loss of one O atom from adsorbed CH3O to the surface, forming CH3* and O*, on Si-terminated NiSi2(111) | optB88-vdW//rev-vdW-DF2 (remark: not checked against measurements) | reaction energy E_rxn, non-interacting separate adsorbates: -0.24 eV
[Zn(C4H5O6)(H2O)4]+ in aqueous media, octahedral, singlet, ligand bound by 1 alcohol OH and 1 carboxyl O, protonated at alcohol O, carboxyl O and coordinated alcohol O; ligand, in any protonation state: L-tartrate | ωB97M-V/SMD//B3LYP-D4 with no outer waters | IAO partial charge of Zn: 1.57 e | intrinsic atomic orbital charge on the L-tartrate ligand: -0.78 e | mean IAO charge of the aqua ligands: 0.05 e | maximum hydrogen IAO charge: 0.436 e
a shorted capacitor of polar (Pca21) ZrO2 (001) between V(110) electrodes, 8 cation planes thick, bcc V strained to fit the film, abrupt single-domain model, polarization counted from cubic fluorite | spin-polarized r2SCAN+rVV10 on geometries relaxed without spin (remark: the same calculation in HSE06 missed its lab check; a band edge is near the Fermi level in r2SCAN+rVV10, so carriers may spill into the film) | electron injection barrier at the electrode from which the polarization points away: 0.87 eV | Schottky barrier for electrons ΦBn (P toward the contact): 0.24 eV | p-type SBH (polarization away from the interface): 3.54 eV | p-type SBH (polarization into the interface): 4.17 eV
isolated neutral Li–Ru diatomic system, zero of energy at infinitely separated atoms, lowest electronic state obtained | scalar-relativistic MP2 (remark: not checked against measurements) | interaction potential at an internuclear distance of 0.35 Å: 802.5 eV | interaction potential at an internuclear distance of 0.4 Å: 565.1 eV | interaction potential at an internuclear distance of 0.45 Å: 405.3 eV | interaction potential at an internuclear distance of 0.5 Å: 296.4 eV | interaction potential at an internuclear distance of 0.6 Å: 167.5 eV | interaction potential at an internuclear distance of 0.7 Å: 99.91 eV